Calculated properties

Calculations on LiBH4·H2O (space group P2_1/c) with r²SCAN+rVV10 yield an elastic stiffness constant C46 of -1.1 GPa.
With DFT (r2SCAN), we obtain for WRu2 (space group C2/m) a real part of the dielectric function at 633 nm of 0.77 and an imaginary part of the dielectric function at 633 nm of 44.
Calculations on Mg3Au4Al7 (space group C2/m) with DFT (r2SCAN) yield an elastic stiffness constant C44 of 49.6 GPa, an elastic stiffness constant C55 of 28.1 GPa, an elastic stiffness constant C66 of 32.1 GPa, an elastic stiffness constant C15 of -7.5 GPa, an elastic stiffness constant C25 of 2.2 GPa and an elastic stiffness constant C35 of -10.9 GPa.
Calculations on RbOsTeO6 (space group P312) with DFT (r2SCAN) yield an ab-plane hole mass of 3.2 m₀.
Calculations on RbTmSnCl6 (space group P312) with hybrid DFT (HSE06) (remark: 4f levels left out) yield a calculated band gap of 4.76 eV.
With r²SCAN + spin-orbit coupling, we obtain for C7H5FeNO5 (space group P2_1/c) an iron orbital moment m_orb for the [1 0 0.52] spin direction of 0.046 μB and a Fe orbital moment for magnetization along the b axis of 0.037 μB.
Calculations on Ra2PBr (space group R-3m) with r²SCAN + spin-orbit coupling yield a magnitude of the valence-band spin splitting of 0.00 meV, a spin-splitting coefficient αVB of 0.00 eV Å, a spin splitting ΔCB of 0.00 meV and a CB spin-splitting coefficient α of 0.00 eV Å.
With r²SCAN+rVV10, we obtain for CrRhSe4 (space group C2/m) a minimum Rh–Se interatomic distance of 2.48 Å and a minimum Cr–Se interatomic distance of 2.49 Å.
Calculations on K2AgI3 (space group Pnma) with r²SCAN+rVV10 yield a band-gap shift per unit pressure of 86.6 meV/GPa, a calculated derivative of the band gap with respect to ln V of -1.39 eV, a calculated V(∂Eg^dir/∂V) of -1.10 eV and a B of 16.1 GPa.
With r²SCAN+rVV10, we obtain for Cs4La3BiS8 (space group R-3m) an average Bader charge of Cs of 0.79 e, an average Bader charge of La of 1.92 e, an average Bader charge of Bi of 1.38 e and an average Bader charge of S of -1.29 e.
With DFT (r2SCAN), we obtain for RbNaMgO2 (space group C2/c) an effective mass of holes in the b direction of 4.7 m₀, a hole effective mass at 3 degrees from the crystallographic a direction of 6.2 m₀ and a hole mass 3° off the ab-plane normal of 8.7 m₀.
With DFT (r2SCAN), we obtain for ScW (space group P4/nmm) an imaginary part of the dielectric constant due to interband transitions at 3 eV of 15 and an imaginary part of the dielectric constant due to interband transitions at 5 eV of 12.
With hybrid DFT (HSE06), we obtain for Cs3NaOs2O8 (space group P-3m1) a highest Os on-site moment magnitude within atom-centered spheres of 0.69 μB and a highest O on-site moment magnitude within atom-centered spheres of 0.18 μB.
Calculations on Zr2Rh3Ir3 (space group Pmmm) with DFT (r2SCAN) yield a PDOS(EF) of zirconium 4d orbitals per eV per atom of Zr of 0.44, a PDOS(EF) of rhodium 4d orbitals per eV per atom of Rh of 0.56 and a PDOS(EF) of iridium 5d orbitals per eV per atom of Ir of 0.66.
Calculations on Y3Pd7As4 (space group C2/m) with DFT (r2SCAN) yield a density of electronic states at εF of 0.52 per eV per atom.
Calculations on Zr2TiPd3 (space group Cmmm) with DFT (r2SCAN) yield a PDOS(EF) of zirconium 4d orbitals per eV per atom of Zr of 0.96, a PDOS(EF) of titanium 3d orbitals per eV per atom of Ti of 0.98 and a PDOS(EF) of palladium 4d orbitals per eV per atom of Pd of 0.21.
Calculations on Ca2Ir5B4 (space group Fmmm) with DFT (r2SCAN) yield a minimum Ir–B interatomic distance of 2.11 Å and a minimum Ca–B interatomic distance of 3.00 Å.
Calculations on La4CoO8 (space group C2/c) with r²SCAN+U yield a 300 K effective density of valence-band states NV of 3.6e+20 per cm³, a splitting between the top valence band and the next same-spin band of 0.12 eV and an energy separation between the spin-up and spin-down valence-band maxima of 0.03 eV.
With DFT (r2SCAN), we obtain for ScTi9N9 (space group P-1) a PDOS(EF) of scandium 3d orbitals per eV per atom of Sc of 0.22, a PDOS(EF) of titanium 3d orbitals per eV per atom of Ti of 0.70 and a PDOS(EF) of nitrogen 2p orbitals per eV per atom of N of 0.090.
Calculations on CaSnO2S (space group P4mm) with r²SCAN shifted to the HSE06 gap yield a refractive index at 589 nm (E ⊥ c) of 2.10 and a n (E ∥ c, λ = 589 nm) of 2.34.
Calculations on Y3AuIn2 (space group P4/mmm) with DFT (r2SCAN) yield an imaginary part of the dielectric constant due to interband transitions at 3 eV of 11 and an imaginary part of the dielectric constant due to interband transitions at 5 eV of 6.7.
Calculations on V5MoCr4 (space group P4/mmm) with DFT (r2SCAN) (remark: metallic, and in good metals electrons carry most of the heat) yield a ratio of bulk modulus to shear modulus of 2.24, a longitudinal acoustic velocity of 5.71 km/s, a shear sound velocity of 3.02 km/s, a vm of 3.38 km/s, a Debye temperature θD of 427 K and a minimal lattice thermal conductivity (k_min) of 1.2 W/m·K.
Calculations on Cu2ZrSeS2 (space group C2/m) with DFT (r2SCAN) yield a Cu 3d orbital occupancy per atom of 9.7, a copper 3d band centre (filled states only, valence band top at zero) of -2.54 eV, a Zr 4d orbital occupancy per atom of 2.8, a Se 4p orbital occupancy per atom of 4.7, a selenium 4p band centre (filled states only, valence band top at zero) of -3.07 eV and a S 3p orbital occupancy per atom of 4.8.
With DFT (r2SCAN), we obtain for Sc4Pt2ZnGa (space group R-3m) a Ga NQCC (absolute value) of 1.16 MHz and a maximum gallium nuclear quadrupole resonance (NQR) frequency of 0.579 MHz.